At the rev-vdW-DF2 level, COOH on N(CH3)2-precovered Mo(110) (4.5 N(CH3)2/nm²) (1.12 nm² cell) (remark: this method missed its lab check on clean surfaces; the layer rearranges into a higher form than its reference, and a lower one may exist) shows a formation energy w.r.t. H2O(g) + CH4(g) + H2(g) of 1.01 eV and a ΔΔE_ads vs. clean surface (positive = weaker binding) of 0.45 eV.

According to rev-vdW-DF2, Al(C2H5)* on Al-terminated Ni2Al3(10-11) (remark: this method missed its lab check) has an E_f [reference phases: Al(s), CH4(g), H2(g)] of 0.69 eV.

At the HSE level, a Ge vacancy near the SiO2/strained Si0.75Ge0.25(110) interface (in-plane lattice parameter of Si) (4.8 Å into the Si0.75Ge0.25 from interface 1, at a site bonded to 1 Ge + 3 Si, Fermi level at the VBM of Si0.75Ge0.25, against Ge) (remark: one site in one model; the defect moves or rebonds away from this site; its rebonding leaves an atom further out short of a bond; not converged with the cell's size; not checked against measurements) shows a defect formation energy in charge state -3 of 5.61 eV and a defect formation energy in charge state -4 of 6.79 eV.

According to HISS, O_i near the interfaces of Hf0.5Zr0.5O2 with a SiO2 interlayer on Si(001) (1.5 Å into the amorphous SiO2 from interface 2, the first interface of SiO2 with Hf0.5Zr0.5O2, bonded to 1 O + 1 Si at charge 0, bonded to 2 Si at charge -2, Fermi level at the VBM of Si, against O2 molecules) (remark: one site in one model; the defect moves or rebonds away from this site; its depth differs with its charge; not checked against measurements) has a defect formation energy in charge state -1 of 1.47 eV.

At the HISS level, As on Si's site near the interface of SiO2 on Si(001) (model 3) (1.6 Å into the amorphous SiO2 from interface 2, at a site bonded to 4 O, Fermi level at the VBM of Si, against grey As and Si) (remark: one site in one model; not checked against measurements) shows a defect formation energy in charge state 0 of 6.06 eV and a defect formation energy in charge state -1 of 7.33 eV.

At the RPBE//rev-vdW-DF2 level, CH2CCH(CH2)O adsorbed on Rh(100) (remark: the same calculation in rev-vdW-DF2 missed its lab check) shows a formation energy w.r.t. CH4(g) + H2O(g) + H2(g) of 5.84 eV.

At the HSE level, a Si vacancy near the SiO2/4H-SiC interface on the polar faces (model 4) (6.4 Å into the 4H-SiC from interface 2, the C face, (000-1), of 4H-SiC against SiO2, at a site bonded to 4 C, Fermi level at the VBM of 4H-SiC, against Si) (remark: one site in one model; not checked against measurements) shows a defect formation energy in charge state -1 of 9.48 eV, a defect formation energy in charge state -2 of 11.93 eV, a defect formation energy in charge state -3 of 14.74 eV and a defect formation energy in charge state -4 of 18.02 eV.

According to optB88-vdW//rev-vdW-DF2, CH3CHCH on the Al/Cu-terminated (101) facet of the θ phase of CuAl2 (remark: the same calculation in rev-vdW-DF2 missed its lab check) has a reaction energy of formation from gaseous CH4 and gaseous H2 of 2.39 eV.

According to RPBE//rev-vdW-DF2, Ir(CH2CHCH) adsorbed on Si-terminated IrSi(011) (axes b < a < c) precovered with 2.5 Cl per nm² (1.57 nm² cell) (remark: the same calculation in rev-vdW-DF2 missed its lab check on clean surfaces) has an E_f [reference phases: Ir(s), CH4(g), H2(g)] of 4.19 eV and a ΔΔE_ads vs. clean surface (positive = weaker binding) of 0.00 eV.

According to HSE, O_i near the interfaces of HfO2 with a SiO2 interlayer on Si(001) (0.1 Å into the amorphous SiO2 from interface 2, the first interface of SiO2 with HfO2, bonded to 1 Hf + 1 O + 1 Si at charge 0, bonded to 1 Hf + 1 Si at charge -2, Fermi level at the VBM of Si, against O2 molecules) (remark: one site in one model; its depth differs with its charge; not checked against measurements) has a defect formation energy in charge state -1 of 0.63 eV.

According to HISS, Ga on the Si site near the a-SiO2/a-InGaZnO4 heterointerface (interface model 2) (5.7 Å into the amorphous SiO2 from interface 1, at a site bonded to 4 O, Fermi level at the VBM of amorphous InGaZnO4, against α-Ga and Si) (remark: one site in one model; a hybrid's energy for a metal is a doubtful reference; not checked against measurements) has a defect formation energy in charge state 0 of 6.21 eV and a defect formation energy in charge state -1 of 6.93 eV.

According to r²SCAN, the Cl_O defect in a-In-Ga-Zn-O with a cation ratio of In:Ga:Zn = 1:3:6 (at an O site originally bonded to Ga at 1.82 Å, Ga at 1.83 Å, Zn at 1.98 Å, Fermi level at the conduction band minimum, against ½Cl2 and ½O2) (remark: a learned potential made the glass; not checked against measurements; one site in one model; includes a lasting rearrangement of the glass) has a formation energy in charge state +1 of 2.40 eV.

At the rev-vdW-DF2 level, adsorbed CH2CHCH on IrAl(110) (mixed Al/Ir termination, Al precoverage 3.9 nm⁻²) (1.02 nm² cell) (remark: this method missed its lab check on clean surfaces) shows a reaction energy of formation from gaseous CH4 and gaseous H2 of 1.96 eV and a ΔΔE_ads vs. clean surface (positive = weaker binding) of -0.84 eV.

At the r²SCAN+rVV10//rev-vdW-DF2 level, atomic O adsorbed on Al-terminated D023-ZrAl3(110) (remark: the same calculation in rev-vdW-DF2 missed its lab check) shows a reaction energy of formation from gaseous H2O and gaseous H2 of -1.91 eV.

According to optB88-vdW//rev-vdW-DF2, CH3C(CH3)CH3* on Al-terminated NiAl(100) (remark: the same calculation in rev-vdW-DF2 missed its lab check) has a reaction energy of formation from gaseous CH4 and gaseous H2 of 1.53 eV.

According to HSE, H_i close to the Si(001)–HfO2 boundary (0.7 Å into the amorphous HfO2 from interface 1, the upper (001) face of Si against HfO2, bonded to 1 O at charge +1, bonded to 1 Hf + 1 Si at charge -1, Fermi level at the VBM of Si, against H2 molecules) (remark: one site in one model; its depth differs with its charge; not checked against measurements) has a defect formation energy in charge state +1 of -0.96 eV.

At the r²SCAN+rVV10//rev-vdW-DF2 level, SiH3 adsorbed on a MnP-type RhSi(011) slab (axes b < a < c), Si-terminated and precovered with 10.1 F per nm² (1.58 nm² cell) (remark: the same calculation in rev-vdW-DF2 missed its lab check on clean surfaces; the surface itself rearranges; the layer rearranges into a lower form than its reference; the layer has a lower arrangement that the search missed; may include a further rebuilding of the surface) shows a reaction energy of formation from gaseous SiH4 and gaseous H2 of -1.53 eV.

According to r²SCAN+rVV10//rev-vdW-DF2, Hf(HBr)(NH2)Br2 on Hf/N-terminated HfN(100) (remark: the same calculation in rev-vdW-DF2 missed its lab check; a structure isn't fully relaxed; a bond is so stretched that an adsorbate may be little more than its pieces; some starts fell apart, so it may be short-lived) has an E_form using solid Hf and HBr, NH3 and H2 gases as references of -7.72 eV.

At the HISS level, the N2 interstitial in amorphous Ga-Zn oxide with a cation ratio of Ga:Zn = 1:1 (mean over sites beside voids, Fermi level at the conduction band minimum, against N2 gas) (remark: a learned potential made the glass; not checked against measurements; without dispersion) shows a formation energy in charge state 0 of 1.08 eV.

At the RPBE//rev-vdW-DF2 level, SiFN(CH3)2 adsorbed on Si-terminated HfSi(210) (axes b < c < a) (remark: the same calculation in rev-vdW-DF2 missed its lab check) shows an E_f vs. CH4(g), NH3(g), SiH4(g), HF(g) and H2(g) of 0.55 eV.

At the DD-PBE0 level, a substitutional H on an O site in amorphous indium silicon oxide (In/Si = 14/1) (mean over sites, Fermi level at the conduction band minimum, against ½O2 and ½H2) (remark: a learned potential made the glass; not checked against measurements; some of its traps are shallow in r2SCAN, and may ionise in a larger cell; at some sites another trap is over 1 eV lower) shows a formation energy in charge state -1 of 4.60 eV.

At the rev-vdW-DF2 level, the CHC(O)CHC(CH)O/Ir(100) adsorption system (remark: this method missed its lab check) shows a formation energy w.r.t. CH4(g) + H2O(g) + H2(g) of 4.91 eV.

According to RPBE//rev-vdW-DF2, Al(Me-amd) adsorbed on Cu(111) (Me-amd: N,N'-dimethylacetamidinate) (remark: the same calculation in rev-vdW-DF2 missed its lab check) has an E_form using solid Al and CH4, NH3 and H2 gases as references of 4.10 eV.

At the HSE level, an O vacancy near the interface of amorphous La2O3 on amorphous HfO2 (2.3 Å into the amorphous La2O3 from interface 1, at a site bonded to 4 La, Fermi level at the VBM of amorphous La2O3, against O2 molecules) (remark: one site in one model; not checked against measurements) shows a defect formation energy in charge state 0 of 5.90 eV and a defect formation energy in charge state -1 of 9.97 eV.